Q: What does r²SCAN give for Fe3CuBi4Te4 (space group Pm) (remark: not the ground state)?
A: The formation enthalpy is 0.17 eV per atom.

Q: What does PBE0@PBE give for a 2D form of HfSSe?
A: The CBM depth below vacuum is 4.25 eV.

Q: What does HSE give for the V-Pd-Pt compound V$_6$PdPt (space group #115) (superlattice period 2 + 2)?
A: The formation enthalpy is -0.35 eV per atom.

Task: estimate the optB88-vdW result for the Co-Ag-Ni-Al compound CoAg$_2$NiAl$_4$ (space group #47).
Answer: computed band gap 0.00 eV

Task: estimate the GGA-PBEsol result for Sc4AuCuAgCd (space group R3m) (1 + 1 superlattice).
Answer: formation enthalpy -0.43 eV per atom

Q: What does PET-MAD-S 1.6 (machine-learned potential) give for AgScS$_2$ (silver scandium sulfide) (space group #122)?
A: The incompressibility is 56 GPa.

Task: estimate the r²SCAN result for YPtSi$_2$ (yttrium platinum silicide) (space group #63).
Answer: unit cell dimension a 4.115 Å, unit-cell parameter b 16.91 Å, cell parameter along the c axis 4.150 Å, D$_{calc}$ 7.822 g/cm³, mean distance to the closest neighbouring atom 2.566 Å and average bond length from Si to its 3 closest atoms 2.402 Å

Task: estimate the r²SCAN result for Al$_2$Zr$_6$BC (space group #166) (superlattice period 2 + 2).
Answer: formation enthalpy -0.53 eV per atom

Q: What does r2SCAN+rVV10 give for NiPtGe$_4$ (nickel platinum germanide) (space group #10) (superlattice period 1 + 1)?
A: The formation enthalpy is -0.20 eV per atom.

Q: What does GGA-PBEsol give for In$_2$Pd$_2$Co$_2$TiHf (space group #99) (superlattice period 1 + 1)?
A: The DOS within ~0.4 eV of E$_F$ is 0.656 states/eV per atom, the spin polarization near E$_F$ is 9.15 % and the max. atomic spin moment m$_s$ is 0.633 μ_B.

Task: estimate the BEEF-vdW result for the Ta-Ag-Au compound Ta$_6$AgAu (space group #123) (superlattice period 2 + 2).
Answer: formation enthalpy 0.13 eV per atom

Task: estimate the HSE result for Cu$_2$C$_2$N$_2$SeS (space group #6) (superlattice period 3 + 3).
Answer: computed band gap 3.28 eV